Computed values

- GeScBiTe4 in I-4m2: PET-OMat-S (machine-learned potential) heat of formation -0.4 eV per atom
- GdRu4Sn6 in I-42m, #121: DFT (PBEsol) heat of formation -0.4 eV per atom
- MoCuAl2 in P4/mmm, #123: mBEEF heat of formation -0.3 eV per atom
- Ag2CdHg3Al2S8 in C2: HSE06 hybrid DFT heat of formation -0.6 eV per atom
- Rb2NbO3F in I4mm, #107: HSE06 hybrid DFT heat of formation -2.6 eV per atom
- Li2PbS2Se in Cmc2_1, #36: HSE06 hybrid DFT heat of formation -0.8 eV per atom
- VSnS4 in Pmn2_1, #31, two-dimensional (2D) nanosheet, 1L nanosheet: r2SCAN+D3(BJ) heat of formation -0.7 eV per atom
- CuCN2 in Cmcm, sheet, 1 layer: rev-vdW-DF2 heat of formation 0.4 eV per atom
- Sc2S3 in P-3m1, #164, two-dimensional (2D) nanosheet, 1L nanosheet: MACE-MPA-0+D3(BJ) (machine-learned potential) heat of formation -1.9 eV per atom
- Mn3Ge2 in R-3m, #166: DFT (PBEsol) heat of formation -0.1 eV per atom
- K5PtAuO2 in P4/mmm, #123: DFT (PBEsol) heat of formation -0.7 eV per atom
- GaAl4PAs4 in Cm, #8: DFT (PBEsol) heat of formation -0.4 eV per atom
- Co5Te6 in R-3, #148: r2SCAN meta-GGA (remark: doubtful: a missing or small moment may come from starting with too little spin, or none) heat of formation 0.0 eV per atom
- AgCuGa2Te3Se in P1: SevenNet-0 (machine-learned potential) heat of formation -0.3 eV per atom
- Cd5SSe4 in I4/m: r2SCAN meta-GGA heat of formation -0.7 eV per atom
- Cu7AuIn in Imm2, #44: r2SCAN meta-GGA (remark: doubtful: it includes the strain energy of another functional's geometry) heat of formation 0.0 eV per atom
- Ti3NbAl12 in Im-3m, #229: vdW-DF (remark: doubtful: it includes the strain energy of another functional's geometry) heat of formation -0.3 eV per atom
- NbW4Mo in C2/m: r2SCAN meta-GGA heat of formation -0.1 eV per atom
- Cs2SCl4Br2 in I4/mmm, #139: DFT (PBEsol) heat of formation -1.1 eV per atom
- SrCaMg8Ge6 in I4/mmm: HSE06 hybrid DFT (remark: doubtful: it includes the strain energy of another functional's geometry) heat of formation -0.4 eV per atom
- L12 MnPd3 in Pm-3m: MACE-MPA-0 (machine-learned potential) heat of formation -0.3 eV per atom
- Ir4SbAs3S4 in R3, #146: r2SCAN meta-GGA heat of formation -0.7 eV per atom
- Hf2ZrVMn2Si4 in Cm, #8: WC (remark: doubtful: it includes the strain energy of another functional's geometry) heat of formation -0.7 eV per atom
- LaRu2SiAs in I4mm, #107: PET-OMAD-S (machine-learned potential) heat of formation -0.9 eV per atom
- Ni3GeSe4 in I-42m, #121: vdW-DF-cx (remark: doubtful: it includes the strain energy of another functional's geometry) heat of formation -0.1 eV per atom
- TiV2WN2 in Imm2: rev-vdW-DF2 (remark: doubtful: it includes the strain energy of another functional's geometry) heat of formation -0.9 eV per atom
- Zr2Ru2IrRh3 in Fmmm: DFT (PBEsol) heat of formation -0.5 eV per atom
- Ni4Cu3Zn in I4/mmm, #139: r2SCAN+rVV10 heat of formation 0.0 eV per atom
- Ag2Nb2SeS5 in Cm, #8: PET-OMAD-S (machine-learned potential) heat of formation -0.7 eV per atom
- TiNb4Mo5 in P4/mmm: HSE06 hybrid DFT (remark: doubtful: it includes the strain energy of another functional's geometry) heat of formation -0.1 eV per atom
- Ge5Si in P2_1/m, #11: MACE-MPA-0 (machine-learned potential) heat of formation 0.0 eV per atom
- MgLaSi2 in I4_1/amd, #141: vdW-DF (remark: doubtful: it includes the strain energy of another functional's geometry) heat of formation -0.5 eV per atom